Computed values

Formula	Space group	Functional	Formation energy [eV per atom]
TiZn₇	Fm3̄m	PET-OMAD-S (machine-learned potential)	-0.07
VPt4Si5	P3m1	PET-OMat-S (machine-learned potential)	-0.48